F on O's site in amorphous InGaZnO4 of low density (4.75 g/cm³), at an O site originally bonded to Ga at 1.88 Å, Zn at 2.01 Å, In at 2.26 Å, In at 2.45 Å by DFT-HSE06 (remark: a learned potential made the glass; not checked against measurements; one site in one model; one of its charges may have a lower form; includes a lasting rearrangement of the glass) -> transition level below conduction band (+1/-1) -0.19 eV
substitutional F at the O site in amorphous In$_{2}$O$_{3}$, at an O site originally bonded to In at 2.10 Å, In at 2.18 Å, In at 2.21 Å, In at 2.22 Å by HISS (remark: a learned potential made the glass; not checked against measurements; one site in one model; one of its charges may have a lower form; includes a lasting rearrangement of the glass) -> transition level below conduction band (+1/-1) -1.01 eV
interstitial O in amorphous In-Zn oxide (In:Zn = 2:1), at a site where it rests at charge 0 as a peroxide ion, with O bonded to In at 2.16 Å, In at 2.36 Å, In at 2.43 Å, In at 2.57 Å, and O bonded to In at 2.20 Å, In at 2.31 Å by HISS (remark: a learned potential made the glass; not checked against measurements, and a related check on crystals missed; a single hole may be bound too weakly; one site in one model; includes a lasting rearrangement of the glass; a lower form of another sort isn't counted) -> transition level below conduction band (0/-1) 0.48 eV, transition level above valence band (0/-1) 2.29 eV